- Zr₂HfS₃Se₃, 2D form: SG4 IP 5.61 eV